Computed values

When Ba6ZrO8 (Fm-3m, #225) is calculated with DFT (r2SCAN), the energy of formation is -3.0 eV/atom.

We ran AM05 on Ni3Cu2 (R-3m, #166) (remark: doubtful: it includes the strain energy of another functional's geometry) and found that its energy of formation is 0.0 eV/atom.